## cubic potassium niobate, pressurized to 16 GPa
DFT-PBEsol results
remark: doubtful
hole mass (harmonic mean over directions): 1.361 m_e

## Sr₂BiTaO₆ [Fm-3m, No. 225]
SCAN results
energy of formation: -2.67 eV/atom

## YPo [P6₃/mmc, No. 194]
rev-vdW-DF2 results
bulk modulus: 55 GPa

## Ni3CuAl2 [P3m1]
EAM (force field) results
remark: doubtful: it relaxed to a cell whose proportions differ from the given one's by over 8%
shear modulus (Hill average): 29.35 GPa
Young's modulus (Hill average): 76.47 GPa
elastic constant C11: 117.6 GPa
elastic constant C12: 44.82 GPa
elastic constant C13: 31.52 GPa
elastic constant C33: 130.4 GPa

## LiNbIrAl [P4/nmm, No. 129]
DFT-PBEsol results
density of states within about 0.4 eV of the Fermi level: 0.555 states/eV per atom
energy relative to the F-43m order: 413.2 meV/atom

## Sr₂MgAg₄Ga₃ [P-4m2, No. 115]
DFT-PBEsol results
density of states within about 0.2 eV of the Fermi level: 0.510 states/eV per atom

## Ca₂Al₃Ga₅ [P2, No. 3]
HSE12+SOC results
theoretical band gap: 0.00 eV

## TiTaMoCo [F-43m, No. 216]
MACE-MPA-0 (machine-learned potential) results
volume: 15.0 Å³/atom